Simulation summary

Crystal  Symmetry  Functional  Result
tetragonal La2TiPd4Sb3  P-4m2  r2SCAN  states at the Fermi level per eV per atom of its element (La 5d) 0.53; states at the Fermi level per eV per atom of its element (La 4f) 0.086; states at the Fermi level per eV per atom of its element (Ti 3d) 0.88; states at the Fermi level per eV per atom of its element (Pd 4d) 0.20; states at the Fermi level per eV per atom of its element (Sb 5s) 0.015; states at the Fermi level per eV per atom of its element (Sb 5p) 0.27
orthorhombic Y3IrPdAl2Sn2  Amm2  r2SCAN  states at the Fermi level per eV per atom of its element (Y 4d) 0.53; states at the Fermi level per eV per atom of its element (Ir 5d) 0.26; states at the Fermi level per eV per atom of its element (Pd 4d) 0.19; states at the Fermi level per eV per atom of its element (Al 3p) 0.26; states at the Fermi level per eV per atom of its element (Sn 5s) 0.017; states at the Fermi level per eV per atom of its element (Sn 5p) 0.23
monoclinic CuAg2Zn3  C2/m  r2SCAN  states at the Fermi level per eV per atom of its element (Cu 3d) 0.072; states at the Fermi level per eV per atom of its element (Ag 4d) 0.035; states at the Fermi level per eV per atom of its element (Zn 3d) 0.005
monoclinic PaPu2F12  C2/m  r2SCAN+U  states at the Fermi level per eV per atom of its element (Pa 6d) 0.008; states at the Fermi level per eV per atom of its element (Pa 5f) 0.23; states at the Fermi level per eV per atom of its element (Pu 6d) 0.008; states at the Fermi level per eV per atom of its element (Pu 5f) 4.24; states at the Fermi level per eV per atom of its element (F 2p) 0.023